DFT results

[r²SCAN] amorphous InGaZnO4 of low density (5.24 g/cm³), O atom (bonded to 2 Ga and 1 Zn; 2.47 Å from the defect) at interstitial H (charge +1; as a hydroxyl; nearest metals Ga at 2.3 Å, Zn at 2.6 Å, In at 2.6 Å, Zn at 3.1 Å and Zn at 3.4 Å) (remark: such values missed their lab check; a learned potential made the glass): ¹⁷O quadrupolar coupling constant C_Q = 4.07 MHz, EFG asymmetry parameter η = 0.40
[HSE06//r2SCAN+rVV10] Si0.5Ge0.5(100) with 13.1 O atoms per nm² adsorbed onto its 2×1 phase of doubly Cl-occupied dimers (one Cl on each atom), removal of one surface atom as SiO(g), 1.23 nm² cell (remark: not checked against measurements; a rebuilt layer, which a real surface needn't reach; an upper bound; one random arrangement of the alloy): E_removal (easiest site found, any ligands from the surface) = 5.05 eV